Computed values

Formula  System  Theory  Remark  Result
AlMe2Cl adsorbed on bare zinc-blende ZnS(110)  coverage 0.82 per nm², intact  rev-vdW-DF2//r²SCAN+rVV10  the same calculation in r2SCAN+rVV10 missed its lab check  E_ads (vs. ½ [AlMe2Cl]2) -0.73 eV
AlCl3 adsorbed on Si(111), with one Cl on each top Si atom  coverage 0.87 per nm², intact  ωB97M-V//r²SCAN+rVV10  not checked against measurements  adsorption energy referenced to half a gas-phase Al2Cl6 molecule 0.28 eV
BH3 on the bare iridium (111) surface  coverage 0.98 per nm², intact  r²SCAN+rVV10  this method missed its lab check; at best metastable, as a reacted form is lower in r2SCAN+rVV10  adsorption energy referenced to half a gas-phase B2H6 molecule -1.88 eV
AlCl3 adsorbed on α-cristobalite SiO2(101) with 4.9 Cl per nm²  coverage 0.61 per nm², intact  HSE06-D3//r²SCAN+rVV10  not checked against measurements  adsorption energy referenced to half a gas-phase Al2Cl6 molecule 0.02 eV